Simulation summary

According to HSE06 hybrid DFT, a FrAlPo₂(001) slab (space group C2/c, #15) (12.3-Å-thick slab) has a calculated smallest direct gap of 2.336 eV.

At the HSE06 hybrid DFT level, a HgSnS(010) slab (space group P2₁/m, #11) (9.9-Å-thick slab) shows a calculated smallest direct gap of 0.649 eV.

According to HISS, a SrPb₂Te₃(10-10) slab (space group P-3m1, #164) (11.9-Å-thick slab) has a calculated smallest direct gap of 1.462 eV.

At the HSE06 hybrid DFT level, a Ga₃P₂As(100) slab (space group C2/m, #12) (11.8-Å-thick slab) shows a calculated smallest direct gap of 1.464 eV.

According to HISS, PtAgO₂ (space group C2/m, #12) has a calculated smallest direct gap of 2.516 eV.

At the HSE06 hybrid DFT level, a (100) film of Pb4CdTe5 (about 8 Å thick ({322} on the underlying cubic axes), with Se for the outermost Te) shows a calculated smallest direct gap of 1.014 eV.

At the vdW-DF3-opt1 level, bismuth oxysulfide (space group Pnnm, #58) shows a calculated smallest direct gap of 1.249 eV.

According to rev-vdW-DF2, PbTe2 (space group Pnnm) has a calculated smallest direct gap of 0.310 eV.